Computed values

At the r2SCAN meta-GGA level, TiCrCSi (R3m) (-1.5% uniaxial strain along [0001]) shows an average volume per atom of 11.8 A^3/atom.